Computed values

crystal & symmetry & case & lab value & method & remark & result \\
\hline
delta-Al3Ni2 & - & substitutional As impurity at the Ni site, 1 in 18 & - & DFT (LDA) & doubtful: it includes the strain energy of another functional's geometry & substitution energy 2.32 eV \\
cubic GaS8V4(001) slab & - & 14.3 Å film & - & DFT-PBEsol & - & surface energy 0.43 J/m2 \\
PtSc2Sn(110) slab & P4/mmm & 9.3 Å film & - & DFT-PBEsol & - & surface energy 1.00 J/m2 \\
AuCu4Sn & F-43m & substitutional Ga impurity at the Sn site, 1 in 4 & - & DFT-PBEsol & doubtful & substitution energy 0.10 eV \\
VCuAl & I4mm & neutral H interstitial, 27-atom cell & - & PBEsol+DMFT & - & largest lasting moment of a d shell in the paramagnet 0.361 μB; largest instantaneous moment of a d shell 1.941 μB \\
Ga3Al2As3PSb & C2 & - & - & MACE-MPA-0+D3(BJ) (machine-learned potential) & - & shear modulus (Hill average) 34.44 GPa; Young's modulus (Hill average) 89.81 GPa; highest zone-centre vibration of the computed cell 406.8 cm⁻¹; energy of mixing from Ga3Al2P4Sb and Ga3Al2As4Sb in the Imm2 structure 0.898 meV/atom; Poisson's ratio (Hill average) 0.304; Vickers hardness (empirical estimate) 5.200 GPa \\
CoFe5Pt4(110) slab & Pmmm & 8.6 Å film & - & optB88-vdW & doubtful: it includes the strain energy of another functional's geometry & surface energy 2.16 J/m2 \\
InMgN2Ti4 & P-6m2 & - & - & DFT-r2SCAN & - & density of states within about 0.2 eV of the Fermi level 0.555 states/eV per atom \\
ZnInAl10 & C2/m & - & - & DFT-r2SCAN & - & reflectance at 589 nm 88.01 %; refractive index at 589 nm 1.647; extinction coefficient at 589 nm 6.923; refractive index at 193 nm 0.119; extinction coefficient at 193 nm 2.230 \\
Mo7Ta & P4/mmm & - & - & DFT-HSE06 & - & density of states within about 0.4 eV of the Fermi level 0.396 states/eV per atom \\
AuTa & - & (101) surface slab, about 8 Å thick ({221} on the underlying cubic axes), with Pd for the outermost Au & - & DFT-r2SCAN & - & work function 4.30 eV \\
HfRb4Te4(110) slab & I-42m & 10.5 Å film & - & N12 & - & ionization energy 3.83 eV \\
CaZnIn4 & Cmcm & - & - & MACE-MPA-0 (machine-learned potential) & without LO-TO splitting & highest zone-center phonon frequency 149 cm-1 \\
SrCa3Rh & P-1 & neutral Ca vacancy (10-fold site), 30-atom cell, from the pure elements & - & PET-MAD-S 1.6 (machine-learned potential) & - & formation energy 1.46 eV \\
Ba2Li3N4Nb & C2/c & - & - & DFT-HSE06 & - & formation energy -0.91 eV/atom \\
Au4Pd3Ti2 & C2/m & - & - & DFT-PBEsol & - & formation energy -0.49 eV/atom \\
Pd8Si2P & C2/m & (110) surface, 7.7 Å film & - & DFT-HSE06 & doubtful: it includes the strain energy of another functional's geometry & surface energy 1.44 J/m2 \\
Ni2Pd2Zn3(10-11) slab & R-3m & 10.5 Å film & - & TM & - & theoretical band gap 0.00 eV \\
Al5Co4Pt & P4/mmm & - & - & r²SCAN+rVV10 & - & density of states within about 0.4 eV of the Fermi level 0.365 states/eV per atom \\
FeSi2 & P4/mmm & - & - & DFT-PBEsol & - & density of states within about 0.4 eV of the Fermi level 0.413 states/eV per atom \\
GeSi10Sn & Pmm2 & substitutional Al impurity at the Si site (site 7 of 10), 1 in 20 & - & DFT-r2SCAN & - & lattice constant a 3.932 Å; lattice constant b 3.918 Å; lattice constant c 16.86 Å; mean distance from the doped site to its 4 nearest neighbours 2.447 Å; change in volume per atom 1.080 % \\
Fe9Mo2Sc & R-3m & neutral antisite Sc on the Mo sublattice, 36-atom cell, from the pure elements & - & vdW-DF2 & doubtful: it includes the strain energy of another functional's geometry & formation energy -0.43 eV \\
In5NiRh4 & P4/mmm & - & - & MACE-MPA-0 (machine-learned potential) & - & elastic constant C44 70.81 GPa; Poisson's ratio (Hill average) 0.355; longitudinal speed of sound in a polycrystal 4.334 km/s; transverse speed of sound in a polycrystal 2.053 km/s; elastic Debye temperature 269.0 K \\
Pb4SeSn2Te5 & C2/m & - & - & OFR2 & doubtful & mean electron effective mass 0.14 m_e \\
Co6Ge6Li(10-11) slab & P6/mmm & 3.7 Å film & - & SOGGA & - & work function 4.62 eV \\
CuMoTi & P4/nmm & - & - & DFT-r2SCAN & - & volume 14.5 Å³/atom \\
Mo2SSe2Te & P-6m2 & neutral vacancy on the S sublattice, 36-atom cell & - & DFT (LDA) & doubtful: the moment doesn't fit the electron count, so bands are partly filled on this k-mesh & net spin moment of the cell 0.684 μB; largest spin moment on one atom 0.187 μB \\
PdTe2 & Pa-3 & Bi substituting for Te, 1 in 16 & - & PET-OMAD-S (machine-learned potential) & - & substitution energy -0.18 eV \\
Ge5Sn3 & Fmm2 & substitutional Sb impurity at the Ge site (site 2 of 3), 1 in 20 & - & DFT-HSE06 & - & density of states within about 0.4 eV of the Fermi level 0.128 states/eV per atom \\
Cu2NiTe4Zn & I-42m & - & - & DFT-PBEsol & - & density of states within about 0.4 eV of the Fermi level 0.678 states/eV per atom \\
AlCaMgPt2 & I-4m2 & - & - & DFT-r2SCAN & - & formation energy -0.97 eV/atom \\
sodium niobium oxide (NaNbO3) & R3c & substitutional Cd impurity at the Na site, 1 in 8 & undoped NaNbO3 (Pbcm): band gap 3.48 eV & DFT-HSE06 & - & theoretical widest gap near the Fermi level 3.329 eV; theoretical gap between filled and empty levels 0.000 eV; net spin moment of the cell 1 μB; largest spin moment on one atom 0.108 μB \\